First-principles data

According to PBE, the (100) surface of TaWO₄ (space group Cmmm) (14.0 Å film) (remark: doubtful: it includes the strain energy of another functional's geometry) has a surface energy σ of 1.30 J m-2. According to r2SCAN, the (001) surface of lithium metal (space group Fm3̄m) (4.3 Å film) (remark: doubtful: it includes the strain energy of another functional's geometry) has a surface energy σ of 0.50 J m-2. According to PBE, the (11-20) surface of GaAl3AsSb3 (space group R3m) (8.6 Å film) has a surface energy σ of 0.50 J m-2. According to PBE, the (010) surface of HfPtSi₂ (space group Pmn2₁) (22.8 Å film) (remark: doubtful: it includes the strain energy of another functional's geometry) has a surface energy σ of 1.75 J m-2. At the PBEsol level, the (100) surface of hafnium germanate (space group I4̄m2) (5.7 Å film) shows a surface energy σ of 0.89 J m-2. At the PET-MAD-S 1.6 (machine-learned potential) level, the (101) surface of ThCr2Si2-type BaRu₂As₂ (7.9 Å film) shows a surface energy σ of 1.33 J m-2. At the optB88-vdW level, the (111) surface of antifluorite magnesium stannide (space group Fm3̄m) (3.9 Å film) shows a surface energy σ of 0.65 J m-2. According to SevenNet-l3i5 (machine-learned potential), the (111) surface of alpha-calcium fluoride (9.4 Å film) has a surface energy σ of 0.39 J m-2. In experiments on it, the surface energy is 0.45 J/m² ((111) face, 298 K). At the PET-OMAD-S (machine-learned potential) level, the (110) surface of WMoSi₄ (space group Cmme) (5.9 Å film) shows a surface energy σ of 2.70 J m-2. According to PBEsol, the (001) surface of alpha-molybdenum disilicide (space group I4/mmm) (7.8 Å film) has a surface energy σ of 2.58 J m-2. At the PET-OMat-S (machine-learned potential) level, the (001) surface of ZrTa₂C₃ (space group Immm) (19.3 Å film) shows a surface energy σ of 3.40 J m-2. At the PET-MAD-S 1.6 (machine-learned potential) level, the (110) surface of rock-salt PbSe (space group Fm-3m) (10.8 Å film) shows a surface energy σ of 0.48 J m-2. According to PBE, the (001) surface of scheelite-type PWO (8.7 Å film) has a surface energy σ of 0.27 J m-2. At the MACE-MPA-0 (machine-learned potential) level, the (101) surface of RuNiSi₄ (space group P4/mmm) (6.4 Å film) shows a surface energy σ of 1.12 J m-2. According to MACE-MPA-0 (machine-learned potential), the (110) surface of HfVO₄ (space group I4₁md) (4.7 Å film) has a surface energy σ of 0.84 J m-2. At the PBE level, the (100) surface of Hf₄CN (space group Cmmm) (3.8 Å film) shows a surface energy σ of 2.34 J m-2.